Simulation summary

CuRuO2 (P21/m) (element: O, hole: whole) was studied in r2SCAN, where its E(first peak) − E(first inflection) equals 2.2 eV. elemental sulfur (R-3, #148) was studied in r2SCAN, where its E(first peak) − E(first inflection) equals 0.5 eV. AlS<sub>3</sub>O<sub>9</sub>Cl<sub>3</sub> (P-3, #147) (element: S, hole: whole) was studied in r2SCAN, where its E(first peak) − E(first inflection) equals 0.5 eV. Within r2SCAN, sulfuryl dichloride (Fdd2, #43) (element: S, hole: whole) is found to have an E(first peak) − E(first inflection) of 1.6 eV. Within r2SCAN, IrP<sub>3</sub>O<sub>9</sub> (Cc, #9) is found to have an E(first peak) − E(first inflection) of 0.5 eV. ferruccite (sodium fluoborate) (Cmcm, #63) (element: B, hole: whole) was studied in r2SCAN, where its E(first peak) − E(first inflection) equals 0.4 eV. Within r2SCAN, thionyl difluoride (P2<sub>1</sub>/c, #14) is found to have an E(first peak) − E(first inflection) of 0.6 eV. Within r2SCAN, CuRu<sub>3</sub>O<sub>12</sub> (R3c, #161) is found to have an E(first peak) − E(first inflection) of 2.6 eV. Cu<sub>3</sub>SiO<sub>4</sub> (I-42m, #121) was studied in r2SCAN, where its E(first peak) − E(first inflection) equals 6.3 eV. Within r2SCAN, Ba<sub>3</sub>MnO<sub>4</sub>(PO<sub>4</sub>) (R3m, #160) (element: O, hole: whole) is found to have an E(first peak) − E(first inflection) of 0.4 eV. cristobalite-type boron orthophosphate (I-4, #82) (element: O, hole: whole) was studied in r2SCAN, where its E(first peak) − E(first inflection) equals 1.9 eV. Within r2SCAN, delafossite CuCoO2 (R-3m) (element: O, hole: whole) is found to have an E(first peak) − E(first inflection) of 0.5 eV.